amorphous SiO2 surface with Si-CH3 species at an areal density of 4.1 nm⁻², O atom (in CH2O2; bonded to H and C) of reacted HCOOH (turned into C2H5O2 (with CH3 from the slab, on Si)), at a coverage of 0.69/nm² by r2SCAN ΔSCF on r2SCAN+rVV10 geometries (remark: its lab check passed, but had no case like this; one small patch, and a learned potential made the glass; other products may be lower) → core-level O 1s binding energy (from the vacuum level of the adsorbate-free surface, calibrated to one measured line) 538.19 eV, core-level O 1s binding-energy shift (relative to the substrate's own line) 0.86 eV, initial-state part of the O 1s shift (relative to the substrate's own line) 0.27 eV, final-state (screening) part of the O 1s shift (relative to the substrate's own line) 0.59 eV